- Zr₉Ta₂C₁₀O₂ in P-3m1, no. 164: DFT-r2SCAN average volume per atom 12 A^3/atom
- Cu₁₄B₁₄PoSe₁₃S₁₄ in P1, no. 1: r2SCANh average volume per atom 16 A^3/atom